Ba₂Se₂S (P-1, No. 2) by r2SCAN -> electron band mass 0.43 m₀
Mo4InGeC2 (P-6m2) by PET-MAD-S 1.6 (machine-learned potential) -> C44 96.82 GPa, Poisson's ratio (Hill) 0.295, longitudinal wave speed cL in a polycrystal 5.699 km/s, isotropic aggregate VS 3.073 km/s, θD from elastic constants 423.6 K
BaSr2Mg2As4 (C2/m) by rev-vdW-DF2 -> mixing energy relative to Ba₃Mg₂As₄ and Sr₃Mg₂As₄ in the C2/m structure 22.16 meV atom⁻¹
In₂GaPAs₂ (Imm2, No. 44) by evGW0@r2SCAN -> calculated smallest valence-to-conduction band gap at the same k-point 0.886 eV